Simulation summary

| formula | symmetry | functional | result | experiment |
|---|---|---|---|---|
| CoBe₄C | Cmcm, #63 | GGA-PBE | highest magnetic moment on any atom 0.80 μ_B; saturation magnetisation μ_0M_s 0.20 T; absolute DOS spin polarization at EF 14 %; min(E_non-FM) − EFM 0.0 meV per magnetic atom | - |
| Mn₃SiC | R-3m, #166 | r²SCAN | highest magnetic moment on any atom 2.78 μ_B; saturation magnetisation μ_0M_s 0.00 T; absolute DOS spin polarization at EF 0.0 %; min(E_non-FM) − EFM -117 meV per magnetic atom | - |
| olivine LiFeAsO4 | Pnma | r2SCAN+U | highest magnetic moment on any atom 3.45 μ_B; saturation magnetisation μ_0M_s 0.00 T; min(E_non-FM) − EFM -14 meV per magnetic atom | - |
| cobalt tetrafluoride | Fdd2, #43 | r2SCAN+U | highest magnetic moment on any atom 2.28 μ_B; saturation magnetisation μ_0M_s 0.00 T; min(E_non-FM) − EFM -6.3 meV per magnetic atom | - |
| TiVO₃ | R3c, #161 | r²SCAN | highest magnetic moment on any atom 1.76 μ_B; saturation magnetisation μ_0M_s 0.00 T; min(E_non-FM) − EFM -116.2 meV per magnetic atom | - |
| FeOF | P1 | r2SCAN+U | highest magnetic moment on any atom 3.92 μ_B; saturation magnetisation μ_0M_s 0.00 T; min(E_non-FM) − EFM -185 meV per magnetic atom | FeOF (P42/mnm): ordered moment 4.8 μB (for Fe, 4.2 K) |
| SrEuNI | C2/m, #12 | r²SCAN | highest magnetic moment on any atom 6.68 μ_B; saturation magnetisation μ_0M_s 0.78 T; absolute DOS spin polarization at EF 100 %; min(E_non-FM) − EFM 2 meV per magnetic atom | - |
| hexagonal Gd2O3 | P-3m1 | HSE | highest magnetic moment on any atom 6.85 μ_B; saturation magnetisation μ_0M_s 0.00 T; min(E_non-FM) − EFM -3 meV per magnetic atom | - |